{"formula": "layered hexagonal (held flat) Zn0.67Mg0.33O with S on 8.33% of the anion sites", "case": "stress-free, one quasi-random Zn32Mg16O44S4 cell", "xc": "r²SCAN+rVV10", "remark": "not checked against measurements", "cell length a [Å]": 3.474, "lattice constant c [Å]": 4.490}
{"formula": "perovskite SrTiO3 with 1 Ca for Sr and 1 Zr for Ti in 8 formula units", "case": "one quasi-random cell, stress-free, space group P1, pseudocubic axes a ≤ b ≤ c", "xc": "r²SCAN+rVV10", "remark": "not checked against measurements", "a-axis length [Å]": 3.916, "b [Å]": 3.917, "lattice parameter c [Å]": 3.923, "cell volume per formula unit [Å³]": 60.18}
{"formula": "rutile TiO2 with 2 Al_Ti and 1 V_O per 8-f.u. cell", "case": "lowest arrangement found, (110) film strained 50% of the way to the lattice of SnO2, space group P1, the ideal rutile cell's axes a ≤ b", "xc": "PBEsol", "remark": "not checked against measurements; the film keeps a shear from its dopants' order; its symmetry isn't settled", "a-axis length [Å]": 4.545, "b [Å]": 4.547, "lattice parameter c [Å]": 3.080}
{"formula": "rutile TiO2 with 2 Sc_Ti and 1 V_O per 8-f.u. cell", "case": "pseudomorphic (110) film on MoO2, lowest-energy arrangement identified, monoclinic Cm, parent rutile axes, a ≤ b", "xc": "r²SCAN+rVV10", "remark": "not checked against measurements; for one orientation of the dopants; the film keeps a shear from its dopants' order", "a-axis length [Å]": 4.983, "b [Å]": 4.994, "lattice parameter c [Å]": 2.782}
{"formula": "Hf0.5Zr0.5O2 (polar orthorhombic, No. 29) doped with Ba and Nb on 6.25% and 12.5% of the cation sites respectively", "case": "fully relaxed Hf13Zr13Nb4Ba2O64 supercell, one special quasi-random structure", "xc": "HSE06", "remark": "not checked against measurements", "cell length a [Å]": 5.309, "lattice parameter b [Å]": 5.086, "lattice constant c [Å]": 5.102}
{"formula": "cubic ZnTe", "sg": "F-43m", "xc": "RPBE", "cell length a [Å]": 6.266, "measured": "a = 6.1 Å (300 K)"}
{"formula": "HfO2 (polar orthorhombic, No. 29) doped with Al and V on 9.38% and 9.38% of the cation sites respectively", "case": "fully relaxed Hf26Al3V3O64 supercell, one special quasi-random structure", "xc": "PBEsol", "remark": "not checked against measurements", "cell length a [Å]": 5.251, "lattice parameter b [Å]": 4.954, "lattice constant c [Å]": 5.012}
{"formula": "AlN with 8.33% cation-site Y doping in the layered-hexagonal (h-BN-type) phase, layers held planar", "case": "wz (0001) in-plane lattice, ε_∥ = +1%, 1 SQS, Al44Y4N48", "xc": "r²SCAN+rVV10", "remark": "not checked against measurements", "cell length a [Å]": 3.198, "lattice constant c [Å]": 4.460}
{"formula": "ZrO2 (polar orthorhombic, No. 29) doped with Sc and W on 6.25% and 3.12% of the cation sites respectively", "case": "fully relaxed Zr29Sc2WO64 supercell, one special quasi-random structure", "xc": "HSE06", "remark": "not checked against measurements", "cell length a [Å]": 5.267, "lattice parameter b [Å]": 5.046, "lattice constant c [Å]": 5.077}
{"formula": "(Sc + W)-doped rutile TiO2 (16-f.u. cell, Ti sites substituted with 2 Sc and 1 W)", "case": "most stable of the configurations tested, unstressed, monoclinic Cm, axes as in ideal rutile with a ≤ b", "xc": "LDA", "remark": "not checked against measurements; the rutile cell can't hold a distortion that may lower it", "a-axis length [Å]": 4.583, "b [Å]": 4.583, "lattice parameter c [Å]": 2.951, "cell volume per formula unit [Å³]": 31.00, "maximum absolute deviation of the lattice angles α, β, γ from 90° [deg]": 0.3}
{"formula": "zinc blende GaN with Be on 25% of the cation sites and Hf on 25% of the cation sites", "case": "stress-free, one quasi-random Ga24Be12Hf12N48 cell", "xc": "LDA", "remark": "not checked against measurements", "cell length a [Å]": 4.444}
{"formula": "zinc blende Zn0.67Mg0.33O with In on 4.17% of the cation sites and compensating vacancies on 2.08% of the cation sites", "case": "stress-free, one quasi-random Zn29Mg16In2O48 cell", "xc": "r²SCAN", "remark": "not checked against measurements", "cell length a [Å]": 4.576}
{"formula": "cubic Ni3Si", "sg": "Pm-3m", "case": "AuCu₃-type (L1₂)", "xc": "r²SCAN", "cell length a [Å]": 3.463, "measured": "a = 3.5 Å (L1_2)"}
{"formula": "AlN with 33.3% cation-site Y doping in the layered-hexagonal (h-BN-type) phase, layers held planar", "case": "wz (0001) in-plane lattice, ε_∥ = -1%, 1 SQS, Al32Y16N48", "xc": "LDA", "remark": "not checked against measurements", "cell length a [Å]": 3.291, "lattice constant c [Å]": 4.883}
{"formula": "rocksalt CaO with 4 Ca replaced by Sr in a supercell of 16 formula units", "case": "one quasi-random cell, stress-free, space group Fmm2, pseudocubic axes a ≤ b ≤ c", "xc": "PBEsol", "remark": "not checked against measurements", "a-axis length [Å]": 4.859, "b [Å]": 4.859, "lattice parameter c [Å]": 4.868, "cell volume per formula unit [Å³]": 28.73, "maximum absolute deviation of the lattice angles α, β, γ from 90° [deg]": 0.1}
{"formula": "(Mg, Si) co-doped layered hexagonal AlN with 16.7% Mg and 16.7% Si on the cation sites, layers held flat", "case": "wz (0001) in-plane lattice, ε_∥ = -3%, 1 SQS, Al32Mg8Si8N48", "xc": "r²SCAN", "remark": "not checked against measurements", "cell length a [Å]": 3.027, "lattice constant c [Å]": 5.018}
{"formula": "(111) superlattice composed of the perovskites SrZrO3 and BaZrO3", "case": "repeated bilayers of 3 and 1 cation planes, free of stress, P21 symmetry, pseudocubic axes a, b, c from shortest to longest", "xc": "r²SCAN+rVV10", "remark": "not checked against measurements", "a-axis length [Å]": 4.116, "b [Å]": 4.129, "lattice parameter c [Å]": 4.129, "cell volume per formula unit [Å³]": 70.18, "average inter-octahedral bond angle at the shared anions [deg]": 159.2, "maximum absolute deviation of the lattice angles α, β, γ from 90° [deg]": 0.1}
{"formula": "zinc blende Zn0.67Mg0.33O with Al on 8.33% of the cation sites and compensating vacancies on 4.17% of the cation sites", "case": "stress-free, one quasi-random Zn26Mg16Al4O48 cell", "xc": "LDA", "remark": "not checked against measurements", "cell length a [Å]": 4.480}
{"formula": "layered hexagonal (held flat) ZnS with Cd on 16.7% of the cation sites", "case": "stress-free, one quasi-random Zn40Cd8S48 cell", "xc": "PBEsol", "remark": "not checked against measurements", "cell length a [Å]": 4.009, "lattice constant c [Å]": 5.719}
{"formula": "8-formula-unit SrZrO3 perovskite supercell with 2 Sn substituted for Zr", "case": "single quasirandom supercell, fully relaxed at zero pressure, P21/m phase, pseudocubic lattice parameters a ≤ b ≤ c", "xc": "LDA", "remark": "not checked against measurements", "a-axis length [Å]": 4.038, "b [Å]": 4.044, "lattice parameter c [Å]": 4.046, "cell volume per formula unit [Å³]": 66.09, "average inter-octahedral bond angle at the shared anions [deg]": 155.0, "maximum absolute deviation of the lattice angles α, β, γ from 90° [deg]": 0.5}
{"formula": "La/Li-substituted BaZrO3 in the perovskite structure (1 Ba-site La and 1 Ba-site Li per 8 f.u.)", "case": "most stable configuration found, stress-free, Pm symmetry, pseudocubic setting (a ≤ b ≤ c)", "xc": "LDA", "remark": "not checked against measurements", "a-axis length [Å]": 4.108, "b [Å]": 4.109, "lattice parameter c [Å]": 4.144, "cell volume per formula unit [Å³]": 69.94, "average inter-octahedral bond angle at the shared anions [deg]": 164.5}
{"formula": "Bi/Li-substituted BaZrO3 in the perovskite structure (1 Ba-site Bi and 1 Ba-site Li per 8 f.u.)", "case": "most favorable arrangement found, cell and ions relaxed, space group P4mm, referred to pseudo-cubic axes a ≤ b ≤ c", "xc": "r²SCAN+rVV10", "remark": "not checked against measurements", "a-axis length [Å]": 4.180, "b [Å]": 4.180, "lattice parameter c [Å]": 4.185, "cell volume per formula unit [Å³]": 73.13, "average inter-octahedral bond angle at the shared anions [deg]": 168.2}
{"formula": "(Mg, Ti) co-doped layered hexagonal AlN with 16.7% Mg and 16.7% Ti on the cation sites, layers held flat", "case": "wz (0001) in-plane lattice, ε_∥ = -3%, 1 SQS, Al32Mg8Ti8N48", "xc": "LDA", "remark": "not checked against measurements", "cell length a [Å]": 3.073, "lattice constant c [Å]": 4.494}
{"formula": "rhombohedral Sb2Te3", "sg": "R-3m", "case": "Bi2Te3 structure type", "xc": "r²SCAN+rVV10", "cell length a [Å]": 4.292, "lattice parameter c [Å]": 31.008}
{"formula": "perovskite SrTiO3 with 1 Sr replaced by Ca and 1 Ti by Hf in a supercell of 8 formula units", "case": "SG P1, 1 SQS cell, unstressed, pc axes a ≤ b ≤ c", "xc": "r²SCAN+rVV10", "remark": "not checked against measurements", "a-axis length [Å]": 3.912, "b [Å]": 3.915, "lattice parameter c [Å]": 3.917, "cell volume per formula unit [Å³]": 60.00}
{"formula": "B3-type AlN with cation-site occupancies of 16.7% Li and 16.7% Ta", "case": "fully relaxed Al32Li8Ta8N48 supercell, one special quasi-random structure", "xc": "PBEsol", "remark": "not checked against measurements", "cell length a [Å]": 4.477}
{"formula": "B1-phase GaN with Li occupying 12.5% and Ta occupying 12.5% of cation sites", "case": "fully relaxed Ga36Li6Ta6N48 supercell, one special quasi-random structure", "xc": "PBEsol", "remark": "not checked against measurements", "cell length a [Å]": 4.261}
{"formula": "perovskite GdScO3", "case": "(110) film at -2% biaxial strain, space group Pnma, pseudocubic axes a ≤ b", "xc": "PBEsol", "remark": "not checked against measurements", "a-axis length [Å]": 3.963, "b [Å]": 3.963, "lattice parameter c [Å]": 3.860, "cell volume per formula unit [Å³]": 60.56, "average inter-octahedral bond angle at the shared anions [deg]": 141.0, "maximum absolute deviation of the lattice angles α, β, γ from 90° [deg]": 2.9}
{"formula": "wurtzite GaN with Cr on 4.17% of the cation sites", "case": "stress-free, one quasi-random Ga46Cr2N48 cell", "xc": "LDA", "remark": "not checked against measurements", "cell length a [Å]": 3.156, "lattice constant c [Å]": 5.137}
{"formula": "polar orthorhombic (Pca21) Hf0.5Zr0.5O2 with Mg on 3.12% of the cation sites, compensating vacancies on 1.56% of the O sites and uncompensated vacancies on 1.56% of the O sites", "case": "stress-free, one quasi-random Zr16Hf15MgO62 cell", "xc": "r²SCAN", "remark": "not checked against measurements", "cell length a [Å]": 5.243, "lattice parameter b [Å]": 5.052, "lattice constant c [Å]": 5.084}
{"formula": "layered hexagonal (held flat) Zn0.67Mg0.33O with uncompensated vacancies on 4.17% of the O sites", "case": "fully relaxed Zn32Mg16O46 supercell, one special quasi-random structure", "xc": "r²SCAN", "remark": "not checked against measurements", "cell length a [Å]": 3.424, "lattice constant c [Å]": 4.358}
{"formula": "rock salt ZnO with S on 8.33% of the anion sites", "case": "σ = 0, Zn48O44S4 supercell", "xc": "LDA", "remark": "not checked against measurements", "cell length a [Å]": 4.292}